- BaAgGa$_{6}$ (P4/mmm), (211) facet: DFT-r2SCAN work function φ 3.50 eV